Calculated properties

compound & method & remark & ideal work of separation (W$_{sep}$) [J m⁻²] \\
\hline
ThN(111) (Fm$\bar{3}$m)/Al$_{4}$C$_{3}$(0001) (R$\bar{3}$m) interface & r2SCAN+rVV10 & this method failed a lab check: work of separation & 1.45 \\